{"compound": "clean Si(111)-2×2 with adatoms", "system": "band of the symmetric B-H stretch of BH2 bonded to Si (one mode per cell) at the reacting site after the step BH3(g) → BH2* + H* (at an adatom and the nearest rest atom (bare Si and bare Si)), computational cell 1.5 nm² in area", "method": "rev-vdW-DF2", "remark": "not checked against measurements; the product may have lower forms", "integrated IR absorption intensity per cell, polarised along the surface normal [km/mol]": 20}
{"compound": "α-cristobalite SiO2(101) surface with 4.9 single silanol groups per nm²", "system": "band of the C-C stretch of CH bonded to two C and Hf (mixed with the bend of CH bonded to two C and Hf; C-C stretch of CH3 bonded to C; the 3rd highest in wavenumber of 3 such; 2 modes per cell) at the reacting site after the step O-H* + Hf(MeCp)2Me(OMe) → O-Hf(MeCp)2(OMe)* + CH4, computational cell 1.6 nm² in area", "method": "PBEsol", "remark": "not checked against measurements; the product may have lower forms", "integrated IR absorption intensity per cell, polarised along the surface normal [km/mol]": 0.0}
{"compound": "NH2/NH-terminated β-Si3N4(0001) (6.0 NH2 nm⁻², 6.0 NH nm⁻²)", "system": "band of the antisymmetric N-H stretch of hydrogen-bonded NH2 bonded to Hf and Si (one mode per cell) at the reacting site after the step N-H* + Hf(OMe)4 → N-Hf(OMe)3* + MeOH, computational cell 1.5 nm² in area", "method": "PBEsol", "remark": "not checked against measurements; the product may have lower forms; rough, from few k-points", "absolute IR intensity A per cell (E ∥ surface, both directions summed) [km/mol]": 240}
{"compound": "hydroxylated α-Al2O3(0001) (15.3 bridging OH/nm²)", "system": "band of the symmetric C-H stretch of CH3 bonded to Si (2 modes per cell) at the reacting site after the step O-H* + SiMe2(NMe2)2 → O-SiMe2(NMe2)* + HNMe2, computational cell 1.4 nm² in area", "method": "PBEsol", "remark": "not checked against measurements; the product may have lower forms; rough, from few k-points", "absolute IR intensity A per cell (E ∥ surface, both directions summed) [km/mol]": 10}
{"compound": "hydroxylated m-HfO2(001) with 7.6 bridging OH/nm²", "system": "band of the bend of OH bonded to two Hf (the 2nd highest in wavenumber of 3 such; one mode per cell) at the reacting site before the step O-H* + SiMe3(NMe2) → O-SiMe3* + HNMe2, computational cell 1.1 nm² in area", "method": "PBEsol", "remark": "not checked against measurements; rough, from few k-points", "absolute IR intensity A per cell (E ∥ surface, both directions summed) [km/mol]": 480}
{"compound": "otherwise hydrogen-saturated 2×1 germanium (001) surface", "system": "band of the antisymmetric Ge-H stretch of GeH3 bonded to Ge (2 modes per cell) at the reacting site before the step GeH3* → GeH* + H2(g) (at the two atoms of one dimer (Ge-GeH3 and Ge-H)), computational cell 2.6 nm² in area", "method": "r²SCAN+rVV10", "remark": "not checked against measurements; this method's intensities are noisy on Si and Ge, and weak ones by twofold or more", "integrated IR absorption intensity per cell, polarised along the surface normal [km/mol]": 4.4}